formula & space group & system & functional & remark & result & experimental value \\
\hline
MgCd4SeTe4 & Imm2 & - & PBEsol & - & formation energy from the elements -0.52 eV per atom & - \\
B$_{2}$Al$_{2}$N$_{3}$As & #25 & - & SevenNet-l3i5 (machine-learned potential) & doubtful: it relaxed to a cell whose proportions differ from the given one's by over 8% & cell volume per atom 10.2 Å^3/atom & - \\
VCo$_{2}$Zn & #123 & +3% [110]/[001] shear strain & OFR2 & - & DOS near E$_{F}$ (about ±0.2 eV) 1.071 states/eV per atom; average Fermi velocity 1.776 10⁵ m/s; E(ε) − E(0) 2.966 meV/atom; shear stress τ 2.811 GPa & - \\
In$_{4}$GeSb$_{2}$Se & #121 & - & PBEsol+D3(BJ) & - & frequency of the lowest Γ-point optical mode (negative values denote imaginary frequencies) 34.71 cm⁻¹ & - \\
Ni2Cu2Sn & I4mm & - & PBEsol & - & DOS near E$_{F}$ (about ±0.2 eV) 0.601 states/eV per atom; C$_{11}$ 153.5 GPa; C$_{12}$ 166.2 GPa; C$_{13}$ 134.7 GPa; C$_{33}$ 195.9 GPa; C$_{44}$ 66.28 GPa & - \\
Ba3Br5Cl & Amm2 & - & r²SCAN & - & density 4.641 g/cm3; average nearest-neighbour interatomic distance 3.293 angstrom; unit-cell parameter a 4.832 angstrom; b 14.75 angstrom; lattice parameter c 8.505 angstrom; Br–neighbour distance averaged over the 4 closest atoms 3.356 angstrom & - \\
LiTeF$_{6}$ & #225 & - & SevenNet-0 (machine-learned potential) & without LO-TO splitting & highest optical phonon frequency at Γ 527 cm⁻¹ & - \\
RuAl$_{3}$ & #63 & - & r²SCAN & - & intrinsic resistivity at 300 K 29.1 uOhm cm & - \\
tetragonal GeO$_{2}$ & - & uniaxially strained by +2% along [001], zero transverse strain & AM05 & - & E(ε) − E(0) 5.592 meV/atom; stress along the uniaxial loading direction (positive for tension) 9.883 GPa & - \\
Ge$_{8}$SiC & #44 & -1.2% (001) biaxial strain & PET-OMAD-S (machine-learned potential) & - & cell volume per atom 19.7 Å^3/atom & - \\
MgV$_{2}$O$_{6}$ & #12 & pressurized to 4 GPa & r²SCAN & - & density 3.877 g/cm3; average nearest-neighbour interatomic distance 1.745 angstrom; smallest first-neighbour distance of vanadium 1.674 angstrom; distance from V to its farthest first-shell neighbor 2.121 angstrom; (V − V$_{0}$)/V$_{0}$ -18.37 % & - \\
Ba$_{2}$SrB$_{2}$O$_{6}$ & #12 & - & PBEsol & - & effective mass of electrons 0.61 m0 & - \\
SrMgZn4 & P6/mmm & - & PBEsol & - & computed band gap 0.00 eV & - \\
Ga$_{7}$As$_{5}$Sb$_{2}$ & #119 & - & PBEsol & - & C$_{44}$ 47.58 GPa; Hill-averaged Poisson ratio 0.248; empirically estimated Vickers hardness 5.737 GPa; aggregate compressional wave velocity V$_{P}$ 4.578 km/s; S-wave velocity of the polycrystalline material 2.651 km/s; Θ$_{D}$ (elastic) 302.6 K & - \\
xenotime YPO$_{4}$ & - & - & HSE06 & - & computed direct gap E$_{g}$,dir 8.034 eV & band gap = 8.1 eV \\
AgCuHgSiS$_{4}$ & #82 & - & TM & - & hole effective mass (harmonic mean over directions) 0.369 m0 & - \\